DFT results

Cd4BeSe5 (I-4); r²SCAN+rVV10; distance to the next valence band: 0.00 eV
RbAg₃HfSe₄ (P4̄3m, no. 215); r²SCAN+rVV10; distance to the next valence band: 0.00 eV
CsBiBe2Br8 (R-3); r²SCAN+rVV10; distance to the next valence band: 0.00 eV
CaBePF (P4/nmm, no. 129); DFT-r2SCAN; distance to the next valence band: 0.00 eV
C₈H₁₆Cl₂O₂Pt (C2/c, no. 15); r²SCAN+rVV10; distance to the next valence band: 0.00 eV
FrH2Cl3 (C2/c); r²SCAN+rVV10; distance to the next valence band: 0.09 eV
KInSiF₆ (P312, no. 149); DFT-r2SCAN; distance to the next valence band: 1.81 eV
Na₂Ge₃P₃ (C2/m, no. 12); DFT-r2SCAN; distance to the next valence band: 0.00 eV
PCl₃ (Pnma, no. 62); r²SCAN+rVV10; distance to the next valence band: 0.00 eV
Sr₂SiO₃Cl₂ (I4/m, no. 87); DFT-r2SCAN; distance to the next valence band: 0.02 eV
BaCu₆Ge₂S₈ (Pbcm, no. 57); DFT-r2SCAN; distance to the next valence band: 0.00 eV
C₅H₆S₄ (C2/c, no. 15); r²SCAN+rVV10; distance to the next valence band: 0.00 eV
Fr₂RbTlBr₆ (Fm3̄m, no. 225); r²SCAN+rVV10; distance to the next valence band: 0.00 eV
Na₃Sr₂F₇ (I4/mmm, no. 139); DFT-r2SCAN; distance to the next valence band: 0.00 eV
LiTlY₂S₄ (Cmcm, no. 63); DFT-r2SCAN; distance to the next valence band: 0.04 eV
ordered Rb₂Se₀.₅S₀.₅ (P4/mmm, no. 123); r²SCAN+rVV10; distance to the next valence band: 0.00 eV
K₄(Se₂)(SeH)₂ (C2/m, no. 12); r²SCAN+rVV10; distance to the next valence band: 0.27 eV
Cu2GeSe3 (Cmc21); DFT-r2SCAN; distance to the next valence band: 0.01 eV
PbBPO5 (P3121); DFT-r2SCAN; distance to the next valence band: 0.15 eV
Cs2NdTbTe4 (P-3m1); r²SCAN+rVV10; distance to the next valence band: 0.00 eV
C₆H₁₁I₃N₂ (P1̄, no. 2); r²SCAN+rVV10; distance to the next valence band: 0.00 eV
HfSe₂ (R3̄m, no. 166); r²SCAN+rVV10; distance to the next valence band: 0.00 eV
AgGaCl₄ (P4̄2c, no. 112); r²SCAN+rVV10; distance to the next valence band: 0.00 eV
Cs₂NaRh₃F₁₂ (R3̄m, no. 166); DFT-r2SCAN; distance to the next valence band: 0.00 eV
KAgHgBr₆ (P1, no. 1); r²SCAN+rVV10; distance to the next valence band: 0.06 eV
YSe2 (P21/c); DFT-r2SCAN; distance to the next valence band: 0.00 eV
NaPd2S3 (P-3m1); DFT-r2SCAN; distance to the next valence band: 0.00 eV
Rb₂MgHf₂O₆ (R3̄, no. 148); DFT-r2SCAN; distance to the next valence band: 0.00 eV
Cs₂GeBr₂Cl₄ (I4/mmm, no. 139); r²SCAN+rVV10; distance to the next valence band: 0.00 eV
Y₂Mg₃UN₆ (C2/m, no. 12); DFT-r2SCAN; distance to the next valence band: 0.04 eV
TlSnHF6 (P1); DFT-r2SCAN; distance to the next valence band: 1.39 eV
ordered Rb₀.₂₅Li₀.₇₅TaO₃ (Im3̄, no. 204); DFT-r2SCAN; distance to the next valence band: 0.00 eV